DFT results

We ran PBEsol on Co at the Σ3 (111)[1-10] symmetric tilt grain boundary (coherent twin) in fcc Ir (substituting for Ir, 1.3 solute atoms per nm²) and found that its Co solute magnetic moment is 1.38 μB.